{"compound": "zircon-type VTbO4", "method": "HSE06", "remark": "4f levels left out", "calculated band gap [eV]": 4.49}
{"compound": "triclinic PuScBa2O6", "space_group": "P-1", "method": "r2SCAN", "calculated band gap [eV]": 1.23}
{"compound": "rhombohedral Ga11Cs8Cl", "space_group": "R-3c", "method": "r2SCAN", "calculated band gap [eV]": 1.11}
{"compound": "tetragonal In2BeSe4", "space_group": "I-42m", "method": "HSE06", "calculated band gap [eV]": 1.99}
{"compound": "RbKGeSeS2", "space_group": "C2/m", "method": "r2SCAN+rVV10", "calculated band gap [eV]": 2.17}
{"compound": "orthorhombic HfCaF6", "space_group": "Cmme", "method": "HSE06", "calculated band gap [eV]": 9.53}
{"compound": "monoclinic NiAgF4", "space_group": "P21/c", "method": "HSE06", "calculated band gap [eV]": 2.15}
{"compound": "CeZnSi", "space_group": "P-6m2", "method": "r2SCAN", "calculated band gap [eV]": 0.00}